Relaxed structures from a DFT study of Pt on Mg's site in MgZnO2 (Pmc21)

They can include metastable forms and reference structures, such as a clean host or a free molecule. Learned potentials proposed many of the starting structures, and made any amorphous part.

A periodic cell (Mg15O32PtZn16, net moment 2 μB), relaxed in HSE06 with forces of up to 0.13 eV/Å left:
64
Lattice="-6.5291 5.614 5.1527 -6.5291 5.614 -5.1527 -6.5291 -5.614 5.1527" pbc="T T T"
Mg -9.797 4.679 -2.566
Mg -6.543 4.602 -2.473
O -9.782 6.551 -1.972
O -8.203 3.74 -1.944
O -4.884 3.74 -1.944
Mg -9.851 0.975 0.008
Mg -6.544 0.975 0.002
Mg -3.237 0.976 0.007
Zn -8.189 3.736 0.038
Zn -4.898 3.737 0.039
Zn -11.461 3.833 -0.014
Mg -13.072 6.622 0.017
Mg -9.769 6.565 0.003
Zn -11.344 9.29 -0.025
Pt -13.077 0.656 0.154
O -8.191 1.851 0.598
O -4.897 1.852 0.598
O -11.426 1.994 0.609
O -9.797 4.713 0.618
O -6.544 4.691 0.615
O -13.073 4.762 0.617
O -11.395 7.436 0.604
O -13.07 9.897 0.72
Mg -9.819 -0.935 2.587
Mg -6.543 -0.916 2.579
Zn -14.682 1.903 2.593
Zn -11.464 1.902 2.593
Zn -8.189 1.863 2.578
Zn -4.897 1.863 2.578
Mg -13.072 4.69 2.584
Mg -9.814 4.678 2.584
Mg -6.543 4.66 2.596
Zn -14.719 7.484 2.588
Zn -11.426 7.484 2.588
O -8.174 -1.817 3.158
O -4.912 -1.818 3.159
O -13.073 0.899 3.196
O -9.834 0.938 3.18
O -6.543 0.952 3.194
O -14.698 3.781 3.188
O -11.447 3.78 3.188
O -8.186 3.751 3.161
O -4.9 3.751 3.16
O -16.354 6.546 3.194
O -9.791 6.546 3.194
O -13.072 6.561 3.185
Zn -8.156 -1.779 5.138
Zn -8.27 3.677 5.129
Mg -13.073 0.96 5.185
Mg -9.847 0.953 5.155
Zn -14.693 3.772 5.173
Zn -11.452 3.773 5.173
O -8.193 -3.615 5.762
O -9.82 -0.899 5.77
O -8.221 1.823 5.756
O -14.694 1.89 5.755
O -11.452 1.89 5.756
O -16.339 4.715 5.768
O -13.072 4.726 5.767
O -9.806 4.715 5.768
Mg -9.802 -0.936 7.736
Zn -14.711 1.909 7.755
Zn -11.434 1.909 7.755
O -13.073 0.944 8.279

A periodic cell (Mg15O32PtZn16, charge +3, atomic moments summing to 0.9 μB), relaxed in r2SCAN with forces of up to 0.28 eV/Å left:
64
Lattice="-6.5291 5.614 5.1527 -6.5291 5.614 -5.1527 -6.5291 -5.614 5.1527" pbc="T T T"
Mg -6.527 4.472 -2.598
Mg -9.781 4.662 -2.575
O -8.176 3.74 -1.968
O -4.877 3.74 -1.969
O -9.767 6.534 -1.957
Zn -11.455 3.923 -0.073
Zn -11.245 9.246 -0.09
Mg -3.293 0.948 -0.045
Mg -9.758 0.951 -0.045
Mg -6.526 0.991 -0.006
Zn -8.16 3.741 0.016
Zn -4.894 3.741 0.015
Mg -13.055 6.623 0.013
Mg -9.77 6.558 0.029
Pt -13.055 0.838 0.33
O -11.479 1.989 0.514
O -13.06 10.133 0.493
O -8.18 1.869 0.592
O -4.871 1.869 0.592
O -13.056 4.746 0.628
O -9.805 4.677 0.596
O -6.526 4.714 0.634
O -11.4 7.47 0.609
O -13.053 0.852 2.439
Mg -6.526 -0.917 2.54
Mg -9.8 -0.953 2.578
Zn -8.149 1.842 2.565
Zn -4.902 1.845 2.566
Zn -14.774 1.937 2.629
Zn -11.334 1.937 2.631
Mg -6.526 4.598 2.633
Mg -13.055 4.687 2.607
Mg -9.805 4.658 2.56
Zn -14.697 7.47 2.596
Zn -11.413 7.469 2.597
O -8.142 -1.844 3.138
O -4.91 -1.844 3.139
O -8.188 3.732 3.138
O -4.864 3.733 3.139
O -9.813 0.919 3.196
O -6.525 0.93 3.199
O -14.677 3.755 3.194
O -11.433 3.756 3.194
O -16.341 6.522 3.164
O -9.769 6.521 3.164
O -13.055 6.558 3.18
Zn -8.128 -1.689 5.079
Zn -8.339 3.63 5.062
Mg -9.811 0.943 5.181
Zn -14.67 3.78 5.192
Zn -11.441 3.778 5.192
Mg -13.056 0.961 5.34
O -8.102 -3.626 5.665
O -9.777 -0.937 5.749
O -13.056 4.733 5.738
O -14.673 1.876 5.778
O -11.438 1.874 5.776
O -8.181 1.854 5.761
O -16.341 4.727 5.761
O -9.772 4.724 5.762
Mg -9.776 -0.955 7.713
Zn -14.704 1.892 7.792
Zn -11.404 1.894 7.788
O -13.052 0.863 8.586

A periodic cell (Mg15O32PtZn16, charge +2, net moment 2 μB), relaxed in DD-RSH-CAM with forces of up to 0.36 eV/Å left:
64
Lattice="-6.5291 5.614 5.1527 -6.5291 5.614 -5.1527 -6.5291 -5.614 5.1527" pbc="T T T"
Mg -6.526 4.551 -2.65
Mg -9.774 4.675 -2.575
O -8.146 3.771 -1.979
O -4.906 3.771 -1.978
O -9.773 6.537 -1.952
Zn -11.418 3.874 -0.053
Zn -11.301 9.277 -0.058
Mg -9.707 0.911 -0.048
Mg -3.344 0.912 -0.046
Mg -6.526 0.961 -0.004
Zn -8.15 3.738 0.021
Zn -4.902 3.737 0.022
Mg -13.055 6.577 0.01
Mg -9.778 6.562 0.025
Pt -13.053 0.937 0.275
O -11.328 1.919 0.501
O -13.056 10.168 0.499
O -8.153 1.858 0.592
O -4.9 1.858 0.592
O -13.055 4.699 0.618
O -9.779 4.698 0.603
O -11.413 7.457 0.598
O -6.526 4.712 0.68
O -13.056 0.924 2.318
Mg -9.807 -0.938 2.578
Mg -6.526 -0.925 2.554
Zn -8.146 1.848 2.575
Zn -4.906 1.848 2.575
Zn -14.801 1.94 2.553
Zn -11.311 1.939 2.555
Mg -13.055 4.675 2.59
Mg -9.799 4.668 2.561
Zn -14.674 7.487 2.583
Zn -11.436 7.487 2.583
Mg -6.526 4.613 2.678
O -8.159 -1.826 3.147
O -4.893 -1.826 3.146
O -8.188 3.739 3.148
O -4.865 3.739 3.148
O -9.809 0.923 3.201
O -6.526 0.919 3.198
O -14.683 3.752 3.178
O -11.427 3.752 3.178
O -16.303 6.524 3.167
O -13.055 6.537 3.184
O -9.807 6.524 3.168
Zn -8.163 -1.742 5.101
Zn -8.28 3.663 5.094
Mg -9.803 0.948 5.178
Zn -14.673 3.754 5.179
Zn -11.437 3.754 5.179
Mg -13.055 0.956 5.493
O -8.25 -3.697 5.655
O -13.055 4.707 5.747
O -9.802 -0.916 5.755
O -8.169 1.843 5.75
O -14.68 1.862 5.803
O -11.431 1.862 5.803
O -16.317 4.698 5.763
O -9.794 4.698 5.763
Mg -9.783 -0.946 7.714
Zn -14.742 1.907 7.822
Zn -11.369 1.907 7.822
O -13.055 0.919 8.555

A periodic cell (Mg15O32PtZn16, net moment 2 μB), relaxed in DD-RSH-CAM with forces of up to 0.14 eV/Å left:
64
Lattice="-6.5291 5.614 5.1527 -6.5291 5.614 -5.1527 -6.5291 -5.614 5.1527" pbc="T T T"
Mg -9.799 4.681 -2.569
Mg -6.543 4.615 -2.48
O -9.797 6.543 -1.962
O -8.203 3.745 -1.949
O -4.884 3.745 -1.949
Mg -9.816 0.966 0.009
Mg -6.543 0.963 0.011
Mg -3.272 0.965 0.009
Zn -8.191 3.735 0.031
Zn -4.896 3.734 0.031
Zn -11.442 3.816 -0.003
Mg -13.072 6.588 0.017
Mg -9.782 6.56 0.004
Zn -11.391 9.294 0.004
Pt -13.073 0.782 0.076
O -8.176 1.849 0.605
O -4.911 1.849 0.605
O -11.369 1.979 0.625
O -13.072 4.732 0.621
O -9.79 4.718 0.631
O -6.543 4.689 0.6
O -11.408 7.426 0.602
O -13.072 9.96 0.743
Mg -9.817 -0.933 2.584
Mg -6.543 -0.924 2.584
Zn -14.699 1.899 2.612
Zn -11.446 1.9 2.612
Zn -8.181 1.868 2.59
Zn -4.907 1.868 2.59
Mg -16.341 4.682 2.594
Mg -13.073 4.689 2.586
Mg -9.804 4.682 2.594
Mg -6.543 4.661 2.568
Zn -14.712 7.484 2.588
Zn -11.433 7.484 2.588
O -8.178 -1.822 3.161
O -4.909 -1.822 3.162
O -13.073 0.911 3.194
O -9.82 0.929 3.191
O -6.544 0.936 3.202
O -14.702 3.787 3.181
O -11.443 3.788 3.182
O -8.175 3.761 3.17
O -4.912 3.761 3.171
O -16.347 6.546 3.2
O -9.797 6.547 3.2
O -13.072 6.552 3.196
Zn -8.174 -1.797 5.149
Mg -9.834 0.946 5.156
Mg -13.073 0.96 5.185
Zn -8.224 3.68 5.157
Zn -14.701 3.772 5.167
Zn -11.445 3.772 5.167
O -14.706 1.885 5.732
O -11.439 1.885 5.732
O -8.248 -3.634 5.777
O -9.826 -0.896 5.784
O -8.208 1.812 5.754
O -16.347 4.71 5.769
O -13.073 4.718 5.773
O -9.798 4.71 5.768
Zn -14.725 1.911 7.729
Zn -11.42 1.911 7.729
O -13.072 0.951 8.203

A periodic cell (Mg15O32PtZn16, charge +3, atomic moments summing to 0.9 μB), relaxed in r2SCAN with forces of up to 0.44 eV/Å left:
64
Lattice="-6.5291 5.614 5.1527 -6.5291 5.614 -5.1527 -6.5291 -5.614 5.1527" pbc="T T T"
Mg -6.532 4.494 -2.606
Mg -9.787 4.662 -2.571
O -8.173 3.748 -1.974
O -4.886 3.749 -1.979
O -9.763 6.537 -1.961
Zn -11.445 3.911 -0.064
Zn -11.26 9.257 -0.081
Mg -3.297 0.94 -0.042
Mg -9.747 0.954 -0.044
Mg -6.523 0.992 -0.001
Zn -8.158 3.749 0.012
Zn -4.9 3.745 0.009
Mg -13.054 6.603 0.011
Mg -9.775 6.57 0.024
Pt -13.035 0.815 0.323
O -11.478 1.975 0.504
O -13.092 10.137 0.48
O -8.175 1.877 0.593
O -4.868 1.874 0.592
O -13.058 4.724 0.628
O -9.801 4.69 0.595
O -6.525 4.719 0.643
O -11.411 7.475 0.608
O -13.042 0.873 2.396
Mg -6.529 -0.919 2.542
Mg -9.797 -0.953 2.58
Zn -8.147 1.844 2.567
Zn -4.9 1.848 2.567
Zn -14.769 1.933 2.623
Zn -11.325 1.939 2.628
Mg -6.529 4.602 2.641
Mg -16.309 4.657 2.567
Mg -13.056 4.691 2.61
Mg -9.803 4.661 2.559
Zn -14.694 7.473 2.594
Zn -11.413 7.472 2.597
O -8.143 -1.847 3.148
O -4.913 -1.843 3.143
O -8.19 3.733 3.139
O -4.87 3.736 3.146
O -9.809 0.917 3.196
O -6.523 0.928 3.196
O -14.676 3.751 3.186
O -11.433 3.757 3.188
O -16.337 6.522 3.166
O -9.769 6.523 3.168
O -13.053 6.56 3.185
Zn -8.138 -1.715 5.093
Zn -8.348 3.624 5.065
Mg -9.805 0.942 5.18
Zn -14.675 3.777 5.187
Zn -11.445 3.775 5.187
Mg -13.056 0.968 5.375
O -8.081 -3.67 5.652
O -13.06 4.732 5.739
O -9.781 -0.94 5.754
O -8.172 1.847 5.76
O -14.677 1.878 5.779
O -11.431 1.873 5.775
O -16.344 4.73 5.763
O -9.78 4.72 5.765
Zn -14.71 1.895 7.792
Zn -11.395 1.9 7.789
O -13.046 0.882 8.592

A periodic cell (Mg15O32PtZn16, charge +2, atomic moments summing to 1.8 μB), relaxed in r2SCAN with forces of up to 0.16 eV/Å left:
64
Lattice="-6.5291 5.614 5.1527 -6.5291 5.614 -5.1527 -6.5291 -5.614 5.1527" pbc="T T T"
Mg -6.526 4.531 -2.644
Mg -9.778 4.667 -2.57
O -8.155 3.756 -1.974
O -4.896 3.754 -1.975
O -9.779 6.534 -1.949
Zn -11.42 3.877 -0.055
Zn -11.302 9.274 -0.058
Mg -9.723 0.926 -0.045
Mg -3.329 0.926 -0.045
Mg -6.526 0.972 -0.006
Zn -8.151 3.739 0.016
Zn -4.902 3.74 0.014
Mg -13.055 6.584 0.013
Mg -9.777 6.567 0.027
Pt -13.054 0.924 0.298
O -11.315 1.959 0.521
O -13.056 10.125 0.494
O -8.154 1.864 0.593
O -4.899 1.865 0.593
O -13.054 4.701 0.62
O -9.78 4.696 0.597
O -11.413 7.459 0.604
O -6.526 4.713 0.659
O -13.055 0.912 2.399
Mg -9.803 -0.947 2.583
Mg -6.526 -0.928 2.552
Zn -14.798 1.939 2.577
Zn -11.313 1.939 2.578
Zn -8.149 1.851 2.572
Zn -4.905 1.852 2.572
Mg -13.055 4.669 2.595
Mg -9.799 4.657 2.557
Zn -14.682 7.48 2.586
Zn -11.429 7.479 2.586
Mg -6.526 4.62 2.663
O -8.152 -1.838 3.142
O -4.899 -1.838 3.142
O -8.186 3.738 3.147
O -4.866 3.738 3.147
O -9.803 0.92 3.204
O -6.527 0.923 3.197
O -14.682 3.755 3.189
O -11.427 3.756 3.189
O -16.315 6.518 3.159
O -13.055 6.538 3.181
O -9.795 6.518 3.16
Zn -8.158 -1.738 5.097
Zn -8.281 3.661 5.094
Mg -9.804 0.953 5.18
Zn -14.677 3.763 5.183
Zn -11.434 3.762 5.182
Mg -13.055 0.964 5.404
O -8.266 -3.655 5.674
O -9.8 -0.919 5.749
O -13.055 4.714 5.743
O -8.169 1.846 5.756
O -14.682 1.873 5.788
O -11.429 1.873 5.787
O -16.327 4.704 5.766
O -9.784 4.704 5.765
Mg -9.781 -0.957 7.709
Zn -14.723 1.895 7.809
Zn -11.387 1.895 7.808
O -13.054 0.916 8.537
